First-principles data

Crystal, Symmetry, Case, Method, Volume [Å³/atom]
AgCuPS4, I-4, -1.5% biaxial strain in the (001) plane, HSE, 22